DFT results

Q: What does HISS give for the fluorine–hydrogen complex (F<sub>O</sub>–H<sub>i</sub>) in baddeleyite-type HfO<sub>2</sub> (O site with 4 Hf ligands, mean bond length 2.20 Å, net spin moment 1 μB when the charge is -1 and 0 μB when it is -2, metastable geometry at charge -1) (remark: it has rearranged away from the named sites; one charge is never the lowest (negative U); this method missed its lab check)?
A: The (-/2-) charge transition level above the VBM is 5.98 eV and the (-/2-) charge transition level below the CBM is 0.60 eV.

Q: What does PBEsol on HSE06 geometries give for the phosphorus–hydrogen complex (P<sub>N</sub>–H<sub>i</sub>) in GaN (charge 0, spin 1/2, about Cs symmetry, nucleus: Ga with 3 N at 1.93 Å and 1 P at 2.22 Å, 2.51 Å from the atom with the most spin, mean of 2 alike) (remark: this charge is never the stable one)?
A: The ⁶⁹Ga nuclear quadrupole coupling eQV_zz/h is 4.41 MHz and the ∫(ρ↑ − ρ↓) dV over the atom's Voronoi cell is 0.018 electrons.

Task: estimate the r2SCAN+rVV10 result for one Sb atom on free-standing single-layer 1H-MoS<sub>2</sub> with a lone substitutional Nb on one Mo position (remark: not checked against measurements; assumes that the spin changes freely).
Answer: through-sheet diffusion barrier from where the atom lands 6.71 eV

Task: estimate the DFT-r2SCAN result for an O atom (bonded to 1 In and 3 Zn; 3.36 Å from the defect) at an O vacancy (charge +2; the missing O was bonded to 4 Zn; nearest metals Zn at 2.4 Å, Zn at 2.5 Å, Zn at 2.6 Å, Zn at 2.6 Å and Zn at 3.3 Å) in indium zinc oxide (amorphous, 1 In per 3 Zn) (remark: not checked against measurements; a learned potential made the glass; includes a lasting rearrangement of the glass; without the cell's charged background, about 0.2 eV higher per unit of positive charge; with the core hole its sign may differ).
Answer: ΔE<sub>B</sub>(O 1s, initial state) with respect to the pristine-film O average -0.60 eV and initial-state O 1s core-level shift (CLS) from the same atom's binding energy in the pristine structure -0.46 eV

Task: estimate the DFT-PBEsol result for the band of the O-H stretch of weakly hydrogen-bonded OH bonded to Si (the lower in wavenumber of 2 such; one mode per cell) at the reacting site before the step O-HfCl3* + N2H4 → O-HfCl2(NHNH2)* + HCl (earlier: HfCl4 binds at O-H and loses Cl as HCl) on (101)-oriented alpha-cristobalite SiO<sub>2</sub> with 4.9 Q3 Si-OH surface sites per nm² (1.6 nm² supercell) (remark: not checked against measurements).
Answer: absolute IR intensity A per cell (E-field perpendicular to the surface) 130 km/mol

Task: estimate the DFT-r2SCAN result for substitutional V on the Al site at the (111) intrinsic stacking fault in Al (Fm-3m, No. 225) (remark: not checked against measurements; the reference site may not be converged).
Answer: segregation energy at the site closest to the fault plane (negative = bound) -0.003 eV and ΔE<sub>seg</sub> (most favorable site near the fault, negative = segregation favored) -0.026 eV

Task: estimate the rev-vdW-DF2 result for the reaction IrF6* + SiCl3* → IrF5* + SiCl3F* on Si-terminated IrSi(011) (axes b < a < c) (remark: this method missed its lab check; only an estimate, as no saddle converged; further bonds break past the saddle).
Answer: reaction barrier referenced to the separately adsorbed reactants 0.21 eV

Q: What does scalar-relativistic PBE0 give for the Kr–Pb pair (neutral atoms, isolated) (lowest-energy state found, classical scattering from the repulsive branch, as a function of c.m. collision energy) (remark: not checked against measurements)?
A: The cross section for momentum transfer at an energy of 100 eV is 5.63 Å², the cross section for momentum transfer at an energy of 300 eV is 3.52 Å², the cross section for momentum transfer at an energy of 1000 eV is 1.99 Å² and the cross section for momentum transfer at an energy of 3000 eV is 1.08 Å².